Computed values

- HfTiMn₂ (Fm-3m): DFT (r2SCAN) D(E_F) 1.35 per eV per atom